Calculated properties

Crystal & Case & Functional & Remark & Result \\
\hline
pristine ZrN(100) & ordered monolayer of the thiol C12H26S (R-SH → RS* + ½ H2, R = dodecyl), 4.77 molecules per nm², 1 per cell & optB88-vdW on rev-vdW-DF2 geometries & not checked against measurements & reaction energy per molecule relative to the uncoated surface and gas-phase molecules (negative = favorable) -3.28 eV \\
bare Rh(111) surface & ordered monolayer of the phosphonic acid C12H24F3O3P (R-PO(OH)2 → RPO3H* + ½ H2, R = 12,12,12-trifluorododecyl), 4.02 molecules per nm², 1 per cell & BEEF-vdW on rev-vdW-DF2 geometries & not checked against measurements & reaction energy per molecule relative to the uncoated surface and gas-phase molecules (negative = favorable) -1.78 eV; work function Φ of the uncoated substrate 5.37 eV \\
bare Au(111) surface & ordered monolayer of the phosphonic acid C11H26NO3P (R-PO(OH)2 → RPO3H* + ½ H2, R = 11-aminoundecyl), 3.43 molecules per nm², 1 per cell & BEEF-vdW on rev-vdW-DF2 geometries & not checked against measurements; without the herringbone reconstruction & reaction energy per molecule relative to the uncoated surface and gas-phase molecules (negative = favorable) -0.79 eV; work function Φ of the uncoated substrate 5.35 eV \\
bare NiAl(110) & ordered monolayer of the amine C4H11N (R-NH2 → RNH2*, R = butyl), 4.33 molecules per nm², 1 per cell & optB88-vdW on rev-vdW-DF2 geometries & not checked against measurements & reaction energy per molecule relative to the uncoated surface and gas-phase molecules (negative = favorable) -1.18 eV \\
pristine GaN(10$\bar{1}$0) & ordered monolayer of the thiol C12H23F3S (R-SH → RS* + H*, R = 12,12,12-trifluorododecyl, H* on a surface anion), 4.06 molecules per nm², 2 per cell & BEEF-vdW on rev-vdW-DF2 geometries & not checked against measurements & reaction energy per molecule relative to the uncoated surface and gas-phase molecules (negative = favorable) -3.19 eV \\
bare rutile SnO$_{2}$(110) & ordered monolayer of C6H6O (R-OH → RO* + H*, R = phenyl, H* on a surface anion), 3.11 molecules per nm², 2 per cell & BEEF-vdW on rev-vdW-DF2 geometries & not checked against measurements; sensitive to the slab's thickness & reaction energy per molecule relative to the uncoated surface and gas-phase molecules (negative = favorable) -1.52 eV \\
bare Ag(111) & ordered monolayer of the amine C12H27N (R-NH2 → RNH2*, R = dodecyl), 5.56 molecules per nm², 2 per cell & rev-vdW-DF2 & not checked against measurements; not every molecule is bonded to the surface & reaction energy per molecule relative to the uncoated surface and gas-phase molecules (negative = favorable) -1.49 eV; monolayer formation energy per unit area from the uncoated surface and the gas (negative if favourable) -8.3 eV/nm² \\
unpassivated tetragonal W$_{2}$N(001) slab with the β-Mo$_{2}$N structure & ordered monolayer of the carboxylic acid C19H38O2 (R-COOH → RCOO* + ½ H2, R = octadecyl), 5.46 molecules per nm², 1 per cell & r2SCAN+rVV10 on rev-vdW-DF2 geometries & not checked against measurements; the uncoated surface has a lower, rebuilt form & reaction energy per molecule relative to the uncoated surface and gas-phase molecules (negative = favorable) -4.56 eV \\
4H-SiC(0001) slab whose top Si atoms each carry one OH & ordered monolayer of the aminosilane C15H35NOSi (O-H* + R-SiMe2(NMe2) → O-SiMe2R* + HNMe2, R = 11-hydroxyundecyl), 2.04 molecules per nm², 1 per cell & optB88-vdW on rev-vdW-DF2 geometries & not checked against measurements; on the hexagonally stacked one of this polytype's two terraces; the reference surface relaxed to a lower form & reaction energy per molecule relative to the uncoated surface and gas-phase molecules (negative = favorable) -1.46 eV \\
bare Al(111) surface & ordered monolayer of the alcohol C10H5F17O (R-OH → RO* + ½ H2, R = 1H,1H,2H,2H-perfluorodecyl), 3.63 molecules per nm², 1 per cell & r2SCAN+rVV10 on rev-vdW-DF2 geometries & not checked against measurements; a thicker slab binds a little more weakly & reaction energy per molecule relative to the uncoated surface and gas-phase molecules (negative = favorable) -1.85 eV \\
bare Ta(110) & ordered monolayer of the phosphonic acid C11H26NO3P (R-PO(OH)2 → RPO3H* + ½ H2, R = 11-aminoundecyl), 4.35 molecules per nm², 1 per cell & BEEF-vdW on rev-vdW-DF2 geometries & not checked against measurements & reaction energy per molecule relative to the uncoated surface and gas-phase molecules (negative = favorable) -3.54 eV; work function Φ of the uncoated substrate 5.01 eV \\
bare Pd(111) surface & ordered monolayer of the amine C4H11N (R-NH2 → RNH2*, R = butyl), 4.36 molecules per nm², 2 per cell & r2SCAN+rVV10 on rev-vdW-DF2 geometries & not checked against measurements; r2SCAN+rVV10's magnetism here may be an artefact & reaction energy per molecule relative to the uncoated surface and gas-phase molecules (negative = favorable) -1.29 eV; work function Φ of the uncoated substrate 5.34 eV \\